When an O atom (bonded to 1 In, 1 Ga and 1 Zn; 3.86 Å from the defect) at an O vacancy (charge +2; the missing O was bonded to 1 In, 1 Ga and 1 Zn; nearest metals Zn at 2.3 Å, In at 3.3 Å, Ga at 3.3 Å and In at 3.6 Å) in InGaZnO₄ in a low-density amorphous state at 4.75 g/cm³ is calculated with HSE06 on r²SCAN geometries (remark: such values missed their lab check; a learned potential made the glass), the quadrupole coupling C_Q of ¹⁷O is -6.48 MHz.